1. LiCo2 (P63/mmc), Pd substituting for Co (site 1 of 2), 1 in 24: MACE-MPA-0 (machine-learned potential) substitution energy -0.24 eV
2. Zn2TiO4 (No. 91), Cu atom occupying a Zn lattice site (4-fold site), 1 out of 8: MACE-MPA-0 (machine-learned potential) substitution energy 2.27 eV
3. Ti2CN (R-3m), Zr substituting for Ti, 1 in 14: DFT (PBE) substitution energy 0.44 eV
4. HfZrGe2O8 (No. 119), In atom occupying a Ge lattice site (site 1 of 2), 1 out of 6: SevenNet-l3i5+D3(BJ) (machine-learned potential) substitution energy 3.75 eV
5. WSiGe (No. 59), Re atom occupying a W lattice site (next to 6 Ge and 4 Si), 1 out of 8: DFT (PBEsol) (remark: doubtful: it includes the strain energy of another functional's geometry) substitution energy 0.14 eV
6. GeSSe (No. 5), Si atom occupying a Ge lattice site, 1 out of 12: PBE+D3(BJ) (remark: doubtful: it includes the strain energy of another functional's geometry) substitution energy -0.75 eV
7. Sn4S7Se (No. 1), Br atom occupying a S lattice site (site 4 of 7), 1 out of 14: revPBE+D3(BJ) (remark: doubtful: it includes the strain energy of another functional's geometry) substitution energy 0.02 eV
8. SrAl4 (No. 139), Zn atom occupying an Al lattice site (4-fold site), 1 out of 20: DFT (PBEsol) substitution energy -0.13 eV